Calculations on the (010) surface of SnGeSi (Cm) (6.2 Å film, hydrogen-capped) with DFT-PBEsol yield a distance between the film's outermost nuclei other than H of 4.184 Å and a shortest distance between two atoms other than H of 2.341 Å.
With DFT-PBE, we obtain for ordered Ge0.25Si0.75 (001) (P2/m, #10) (20.3 Å slab, dangling bonds saturated with H) a distance between the film's outermost nuclei other than H of 17.99 Å and a shortest distance between two atoms other than H of 2.349 Å.
Calculations on the (110) surface of SiSn (F-43m) (6.4 Å film, hydrogen-capped) with DFT-PBEsol yield a distance between the film's outermost nuclei other than H of 4.184 Å and a shortest distance between two atoms other than H of 2.578 Å.
With DFT-PBEsol, we obtain for wurtzite Si0.5Ge0.5 (10-10) (6.8 Å slab, dangling bonds saturated with H) a distance between the film's outermost nuclei other than H of 4.446 Å and a shortest distance between two atoms other than H of 2.390 Å.